CoMnF6 (space group C2/c)
functional: a study of an altermagnet's splitting in HSE06 (with r2SCAN+U's k-mesh correction)
mean AM spin splitting at the HSE06 level: 0.152 eV

VCrI2Br2 (space group No. 15)
functional: a study of an altermagnet's splitting in HSE06 (with r2SCAN+U+rVV10's k-mesh correction)
mean AM spin splitting at the HSE06 level: 0.044 eV

CoF3 (space group No. 136)
functional: a study of an altermagnet's splitting in HSE06 (with r2SCAN+U's k-mesh correction)
mean AM spin splitting at the HSE06 level: 0.045 eV

CrNi4Cl10 (space group No. 2)
functional: a test of r2SCAN+U+rVV10's magnetic order (no splitting calculated)
mean AM spin splitting at the HSE06 level: 0.000 eV

ramsdellite MnO2 (space group No. 62)
functional: a study of an altermagnet's splitting in HSE06 (with r2SCAN+U's k-mesh correction)
remark: from a coarse k-mesh
mean AM spin splitting at the HSE06 level: 0.038 eV

Sr3NiRu2O9 (space group P-3c1)
functional: a study of an altermagnet's splitting in HSE06 (with r2SCAN's k-mesh correction)
remark: from a coarse k-mesh
mean AM spin splitting at the HSE06 level: 0.012 eV

LiFeO2 (space group Pnnm)
functional: a study of an altermagnet's splitting in HSE06 (with r2SCAN+U's k-mesh correction)
mean AM spin splitting at the HSE06 level: 0.159 eV

VO2H (space group No. 7)
functional: a test of r2SCAN+U's magnetic order (no splitting calculated)
mean AM spin splitting at the HSE06 level: 0.000 eV

K2AgHgCl6 (space group P21/c)
functional: a test of r2SCAN+rVV10's magnetic order (no splitting calculated)
mean AM spin splitting at the HSE06 level: 0.000 eV

MnCuTlO2 (space group No. 46)
functional: a study of an altermagnet's splitting in HSE06 (with r2SCAN's k-mesh correction)
remark: from a coarse k-mesh
mean AM spin splitting at the HSE06 level: 0.055 eV

CrTeO3 (space group No. 62)
functional: a test of r2SCAN+U's magnetic order (no splitting calculated)
mean AM spin splitting at the HSE06 level: 0.000 eV

schafarzikite-type NiSb2O4
functional: a study of an altermagnet's splitting in HSE06 (with r2SCAN+U's k-mesh correction)
remark: from a coarse k-mesh
mean AM spin splitting at the HSE06 level: 0.030 eV

TcCrSbO6 (space group No. 113)
functional: a study of an altermagnet's splitting in HSE06 (with r2SCAN+U's k-mesh correction)
remark: from a coarse k-mesh
mean AM spin splitting at the HSE06 level: 0.022 eV

MnCoF4 (space group No. 109)
functional: a study of an altermagnet's splitting in HSE06 (with r2SCAN+U's k-mesh correction)
remark: from a coarse k-mesh
mean AM spin splitting at the HSE06 level: 0.037 eV

Sr2Cu3O4Cl2 (space group I4/mmm)
functional: a test of r2SCAN+rVV10's magnetic order (no splitting calculated)
mean AM spin splitting at the HSE06 level: 0.000 eV

AgF2 (space group No. 64)
functional: a study of an altermagnet's splitting in HSE06 (with r2SCAN+rVV10's k-mesh correction)
mean AM spin splitting at the HSE06 level: 0.055 eV

CrCuSrF7 (space group No. 15)
functional: a study of an altermagnet's splitting in HSE06 (with r2SCAN's k-mesh correction)
remark: from a coarse k-mesh
mean AM spin splitting at the HSE06 level: 0.057 eV

NiCrO4 (space group Cmcm)
functional: a study of an altermagnet's splitting in HSE06 (with r2SCAN's k-mesh correction)
remark: from a coarse k-mesh
mean AM spin splitting at the HSE06 level: 0.019 eV

FeRbO2 (space group No. 46)
functional: a study of an altermagnet's splitting in HSE06 (with r2SCAN+U's k-mesh correction)
remark: from a coarse k-mesh
mean AM spin splitting at the HSE06 level: 0.045 eV

RuCa2O4 (space group No. 14)
functional: a test of r2SCAN's magnetic order (no splitting calculated)
mean AM spin splitting at the HSE06 level: 0.000 eV

TiFeSiO5 (space group No. 15)
functional: a test of r2SCAN's magnetic order (no splitting calculated)
mean AM spin splitting at the HSE06 level: 0.000 eV

NiLiO2 (space group No. 141)
functional: a study of an altermagnet's splitting in HSE06 (with r2SCAN+U+rVV10's k-mesh correction)
remark: from a coarse k-mesh
mean AM spin splitting at the HSE06 level: 0.022 eV

MoMn2O5 (space group No. 141)
functional: a study of an altermagnet's splitting in HSE06 (with r2SCAN+U's k-mesh correction)
remark: from a coarse k-mesh
mean AM spin splitting at the HSE06 level: 0.042 eV

SrV4O9 (space group P4/n)
functional: a study of an altermagnet's splitting in HSE06 (with r2SCAN+U's k-mesh correction)
remark: from a coarse k-mesh
mean AM spin splitting at the HSE06 level: 0.035 eV